{"formula": "clean (1̄11)-oriented monoclinic HfO₂ surface", "case": "C atom (in C9H21O3Ti; bonded to H, O and 2 C; one of 3 alike) of the adsorbed product of the step Ti(OiPr)4 → Ti(OiPr)3* + OiPr*, adsorbed at an areal density of 0.76/nm²", "xc": "r2SCAN on r2SCAN+rVV10 geometries", "remark": "the product may have lower forms", "C Bader charge (ground state) [e]": 0.49, "q_Bader(C) with the core hole (hole charge included) [e]": -0.58, "increase in the adsorbate's Bader electron population with the core hole (an overestimate of the charge transfer)": 0.17, "difference between the highest and lowest initial-state C 1s shifts of like atoms [eV]": 0.14}
{"formula": "bare (110)-oriented molybdenum surface", "case": "C atom (in C8H20N2Si; bonded to H, N and C, and to 3 Mo of the surface) of reacted SiH2(NEt2)2 (split into C8H21N2Si (on Mo) and H (on Mo)), adsorbed at an areal density of 0.65/nm²", "xc": "r2SCAN on r2SCAN+rVV10 geometries", "remark": "other products may be lower", "C Bader charge (ground state) [e]": -0.03, "q_Bader(C) with the core hole (hole charge included) [e]": -0.80, "increase in the adsorbate's Bader electron population with the core hole (an overestimate of the charge transfer)": 0.73}
{"formula": "bare Ta(110)", "case": "C atom (in C2H2; bonded to H and C, and to 3 Ta of the surface; one of 2 alike) of reacted C2H4 (split into C2H2 (on Ta) and 2 × H (on Ta)), coverage 0.81 per nm²", "xc": "r2SCAN on r2SCAN+rVV10 geometries", "remark": "other products may be lower", "C Bader charge (ground state) [e]": -0.82, "q_Bader(C) with the core hole (hole charge included) [e]": -1.44, "increase in the adsorbate's Bader electron population with the core hole (an overestimate of the charge transfer)": 0.84}
{"formula": "α-cristobalite SiO₂(101) with 4.9 Q³ silanols/nm²", "case": "C atom (in C2H6ClO3Si; bonded to 3 H and Si) of the adsorbed product of the step O-SiMe2Cl* + O3 → O-SiMeCl(OOOMe)* (earlier: SiMe2Cl2 binds at O-H and loses Cl as HCl), adsorbed at an areal density of 0.61/nm²", "xc": "r2SCAN on r2SCAN+rVV10 geometries", "remark": "the product may have lower forms", "C Bader charge (ground state) [e]": -0.80, "q_Bader(C) with the core hole (hole charge included) [e]": -1.45, "increase in the adsorbate's Bader electron population with the core hole (an overestimate of the charge transfer)": 0.08}
{"formula": "clean Ge(100)-p(2×2) with buckled dimers", "case": "C atom (bonded to H and 2 C; C-C 1.38 to 1.48 Å) of intact adsorbed Pt(MeCp)Me3, adsorbed at an areal density of 0.78/nm²", "xc": "r2SCAN on r2SCAN+rVV10 geometries", "remark": "partly dissociated, with a bond stretched by over 18%; at best metastable, as a reacted form is lower", "C Bader charge (ground state) [e]": -0.15}
{"formula": "bare wurtzite ZnO(10-10)", "case": "C atom (in C5HF6O2; bonded to O and 2 C; one of 2 alike) of reacted hexafluoroacetylacetone (enol) (split into C5HF6O2 (on Zn) and H (on O)), coverage 0.75 per nm²", "xc": "r2SCAN on r2SCAN+rVV10 geometries", "remark": "other products may be lower; less sure, as electrons probably drifted into a level that the hole pulls down", "q_Bader(C) with the core hole (hole charge included) [e]": -0.29, "increase in the adsorbate's Bader electron population with the core hole (an overestimate of the charge transfer)": 0.31}
{"formula": "chlorinated α-phase Al₂O₃(0001) bearing 5.1 terminal chlorine (Cl) and 5.1 bridging OH groups per nm²", "case": "C atom (in C9H24HfN3; bonded to 3 H and C; one of 3 alike) of the adsorbed product of the step O-H* + Hf(NEtMe)4 → O-Hf(NEtMe)3* + HNEtMe, adsorbed at an areal density of 0.73/nm²", "xc": "r2SCAN on r2SCAN+rVV10 geometries", "remark": "the product may have lower forms", "C Bader charge (ground state) [e]": 0.13, "q_Bader(C) with the core hole (hole charge included) [e]": -1.09, "increase in the adsorbate's Bader electron population with the core hole (an overestimate of the charge transfer)": 0.12, "difference between the highest and lowest initial-state C 1s shifts of like atoms [eV]": 0.09}
{"formula": "Ru(0001), with a full layer of H in fcc hollows", "case": "C atom (in a molecule with no bond to the surface; bonded to H, 2 C and Ru; one of 8 alike) of intact adsorbed Ru(EtCp)2, coverage 0.99 per nm²", "xc": "r2SCAN on r2SCAN+rVV10 geometries", "remark": "the hole is probably overscreened in this small cell", "q_Bader(C) with the core hole (hole charge included) [e]": -1.21, "increase in the adsorbate's Bader electron population with the core hole (an overestimate of the charge transfer)": 0.33}
{"formula": "4H-SiC", "case": "Co interstitial defect, 4H polytype, charge -1, atom: C with 4 Si at 1.87 to 1.89 Å, 4.8 Å from the defect", "xc": "DFT-r2SCAN", "net Bader charge on C in the ground state [e]": -2.75, "change in C Bader charge relative to the perfect crystal [e]": -0.02}
{"formula": "clean, dimerized Si₀.₅Ge₀.₅(100) with p(2x2) dimer buckling", "case": "C atom (bonded to 3 H and Si; one of 2 alike) of intact adsorbed SiMe2(NMe2)2, adsorbed at an areal density of 0.82/nm²", "xc": "r2SCAN on r2SCAN+rVV10 geometries", "remark": "one random arrangement of the alloy; at best metastable, as a reacted form is lower", "C Bader charge (ground state) [e]": -0.82, "q_Bader(C) with the core hole (hole charge included) [e]": -1.48, "increase in the adsorbate's Bader electron population with the core hole (an overestimate of the charge transfer)": 0.13, "difference between the highest and lowest initial-state C 1s shifts of like atoms [eV]": 0.09}